{"formula": "Ga₃AlAs₂Sb₂(112̄0) surface", "sg": "No. 156", "case": "thickness t = 6.3 Å", "xc": "PBE", "surface energy [J/m²]": 0.44}
{"formula": "Sn₆Ge₃PbSi₂(100) surface", "sg": "No. 5", "case": "thickness t = 19.9 Å", "xc": "RPBE", "remark": "doubtful: it includes the strain energy of another functional's geometry", "surface energy [J/m²]": 0.66}
{"formula": "CrSnO₄(100) surface", "sg": "No. 65", "case": "thickness t = 6.5 Å", "xc": "PET-OMat-S (machine-learned potential)", "surface energy [J/m²]": 0.84}
{"formula": "GaNbO₄(010) surface", "sg": "No. 65", "case": "thickness t = 6.7 Å", "xc": "r²SCAN", "surface energy [J/m²]": 0.31}
{"formula": "Si₅C(100) surface", "sg": "No. 44", "case": "thickness t = 3.5 Å", "xc": "PBEsol", "surface energy [J/m²]": 1.12}
{"formula": "Nb5CN4", "sg": "I4/m", "case": "(110) surface, 14.8 Å film", "xc": "r²SCAN", "remark": "doubtful: it includes the strain energy of another functional's geometry", "surface energy [J/m²]": 1.67}
{"formula": "YTaO₄(010) surface", "sg": "No. 14", "case": "thickness t = 7.4 Å", "xc": "PBE", "surface energy [J/m²]": 0.98}
{"formula": "SnGeSTe", "sg": "R3m", "case": "(11-20) surface, 6.2 Å film", "xc": "PBE", "remark": "doubtful: it includes the strain energy of another functional's geometry", "surface energy [J/m²]": 0.31}
{"formula": "ordered Hf₀.₅Zr₀.₅N(010) surface", "sg": "No. 12", "case": "thickness t = 6.4 Å", "xc": "r²SCAN", "remark": "doubtful: it includes the strain energy of another functional's geometry", "surface energy [J/m²]": 2.54}
{"formula": "Sc₄AlInN₆(010) surface", "sg": "No. 12", "case": "thickness t = 9.4 Å", "xc": "PET-OMat-S (machine-learned potential)", "surface energy [J/m²]": 2.34}
{"formula": "Cd3SSeTe", "sg": "Imm2", "case": "(010) surface, 4.4 Å film", "xc": "PET-OMAD-S (machine-learned potential)", "surface energy [J/m²]": 0.27}
{"formula": "NiFe(001) surface", "sg": "No. 66", "case": "thickness t = 3.7 Å", "xc": "CHGNet 0.3.0 (machine-learned potential)", "surface energy [J/m²]": 1.82}
{"formula": "FeCo₅(001) surface", "sg": "No. 10", "case": "thickness t = 6.0 Å", "xc": "EAM (force field)", "surface energy [J/m²]": 1.96}
{"formula": "ullmannite-type PdSbS(001) surface", "case": "thickness t = 12.5 Å", "xc": "r²SCAN", "remark": "doubtful: it includes the strain energy of another functional's geometry", "surface energy [J/m²]": 0.50}
{"formula": "CrFeRh₂(110) surface", "sg": "No. 47", "case": "thickness t = 4.2 Å", "xc": "MACE-MPA-0 (machine-learned potential)", "surface energy [J/m²]": 1.79}
{"formula": "GaAlB2N4", "sg": "P3m1", "case": "(11-20) surface, 5.8 Å film", "xc": "RPBE", "remark": "doubtful: it includes the strain energy of another functional's geometry", "surface energy [J/m²]": -0.06}
{"formula": "W6Mo", "sg": "C2/m", "case": "(110) surface, 13.0 Å film", "xc": "PET-OMat-S (machine-learned potential)", "surface energy [J/m²]": 3.39}
{"formula": "GaP(110) surface", "case": "thickness t = 9.6 Å", "xc": "r²SCAN", "surface energy [J/m²]": 0.92, "expt.": "surface energy = 0.94 J/m² ((110) face, fracture energy, fracture experiments)"}
{"formula": "hcp Ag(112̄0) surface", "sg": "No. 194", "case": "thickness t = 8.8 Å", "xc": "WC", "remark": "doubtful: it includes the strain energy of another functional's geometry", "surface energy [J/m²]": 1.08, "expt.": "Ag (Fm-3m): mean surface energy = 1.13 J/m² (solid-vapor)"}
{"formula": "NiRu", "sg": "P4/mmm", "case": "(110) surface, 7.2 Å film", "xc": "PBEsol", "surface energy [J/m²]": 2.97}
{"formula": "GeSiCSn(112̄0) surface", "sg": "No. 156", "case": "thickness t = 7.4 Å", "xc": "PBE", "surface energy [J/m²]": 0.81}
{"formula": "GaVC₂(112̄0) surface", "sg": "No. 156", "case": "thickness t = 5.1 Å", "xc": "PBE", "remark": "doubtful: it includes the strain energy of another functional's geometry", "surface energy [J/m²]": 1.34}
{"formula": "NiAgAl₂(112̄0) surface", "sg": "No. 166", "case": "thickness t = 8.4 Å", "xc": "PBE", "remark": "doubtful: it includes the strain energy of another functional's geometry", "surface energy [J/m²]": 1.18}
{"formula": "ordered SnS₀.₅Se₀.₅(112̄0) surface", "sg": "No. 166", "case": "thickness t = 8.3 Å", "xc": "optB88-vdW", "remark": "doubtful: it includes the strain energy of another functional's geometry", "surface energy [J/m²]": 0.36}